According to PBEsol, rock-salt ScSe [Fm-3m] has a density of states within about 0.2 eV of the Fermi level of 0.594 states/eV per atom, a mean Fermi velocity of 6.679 10⁵ m/s, a Drude plasma energy (mean over directions) of 6.118 eV, a resistivity times mean free path, ρλ (mean over directions) of 9.336 10⁻¹⁶ Ω m² and an energy relative to the P63/mmc structure of 38.78 meV/atom.
At the LDA level, Zr2As [I4/mmm, no. 139] (pressure: 4 GPa) shows a volume of 18.2 Å³/atom.
According to r2SCAN, SnGe6Si [I-4, no. 82] (+1% equibiaxial strain in (001)) has a strain normal to the (001) plane of -0.738 %.
At the SevenNet-0 (machine-learned potential) level, Ga4PN2Sb [Pm, no. 6] (remark: doubtful: it relaxed to a cell whose proportions differ from the given one's by over 8%) shows a volume of 17.7 Å³/atom.
According to HSE06, Cd7S4Se3 [Imm2] has a volume of 26.9 Å³/atom.
According to HSE06, SmCu2Ge2 [I4/mmm, no. 139] (remark: not the ground state) has a magnetic moment of 1.18 μB/atom.
According to rVV10, L12 Pt3Ag (under uniaxial strain of +1.6% in the [001] direction) (remark: without LO-TO splitting) has a highest zone-center phonon of 188 cm-1.
At the MACE-MPA-0 (machine-learned potential) level, MgSc2Cu [P4/mmm, no. 123] shows a lowest optical phonon at the zone centre (negative if imaginary) of 119.1 cm⁻¹.
According to r2SCAN, V4Ni [C2/m, no. 12] (-1.5% equibiaxial strain in (001)) has a lattice constant a of 11.81 Å, a lattice constant b of 4.218 Å, a lattice constant c of 2.508 Å, a density of 7.022 g/cm³, a mean distance to the nearest neighbour of 2.448 Å and a shortest distance from Ni to its first shell of neighbours of 2.508 Å.
At the LDA level, ScSb3Se4S2 [Pm, no. 6] shows a formation energy of -0.68 eV/atom.
According to PET-OMat-S (machine-learned potential), Ba3V2O8 [R-3m] (-1% biaxial strain in the (0001) plane) has an energy relative to the unstrained cell of 1.156 meV/atom and a mean in-plane stress, positive in tension of -1.123 GPa.
At the PBEsol+D3(BJ) level, Zn7Se4S2Te [Cm, no. 8] shows a hole mass (harmonic mean over directions) of 0.323 m_e.
According to PBEsol, Ca2Bi2O7 [P-1, no. 2] has a volume of 15.9 Å³/atom.
At the r2SCAN-L level, white tin (elemental tin) (under uniaxial strain of +0.5% in the [001] direction) shows a density of states within about 0.2 eV of the Fermi level of 0.485 states/eV per atom, a mean Fermi velocity of 12.13 10⁵ m/s, an energy relative to the unstrained cell of 0.112 meV/atom and a uniaxial stress, positive in tension of 0.248 GPa.
According to AFQMC, KSbS2 [C2/c, no. 15] has a cohesive energy of 3.272 eV/atom.
At the r2SCAN level, Ta2NbC3 [Amm2] shows a lattice constant a of 2.864 Å, a lattice constant b of 3.049 Å, a lattice constant c of 15.85 Å, a density of 11.78 g/cm³, a mean distance to the nearest neighbour of 2.260 Å and a mean distance from C to its 6 nearest neighbours of 2.270 Å.
At the r2SCAN+D3(BJ)-ATM level, TaPt2S5Te [Cm, no. 8] shows a formation energy of -0.59 eV/atom.
At the AM05 level, PbYAgS2Se [Cmcm, no. 63] shows a calculated band gap of 1.22 eV.
At the HISS level, InGaAl2N4 [P3m1, no. 156] shows a calculated band gap of 3.05 eV.
According to AK13, In5Ga2P3As4 [R3m, no. 160] has a hole mass (harmonic mean over directions) of 0.214 m_e.
According to HSE12s, MoCu [Pmma, no. 51] (keeping the MoPt lattice) has a calculated band gap of 0.00 eV.
According to PET-OMat-S (machine-learned potential), Ti4ZnCoN2 [Amm2] (-2.4% biaxial strain in the (010) plane) has an energy relative to the unstrained cell of 17.14 meV/atom and a mean in-plane stress, positive in tension of -9.605 GPa.
According to HSE06, SnPtO4 [Cmmm, no. 65] has a calculated smallest direct gap of 1.410 eV.
According to HSE06, Zn2GaPN4 [I-4, no. 82] has a formation energy of -0.51 eV/atom.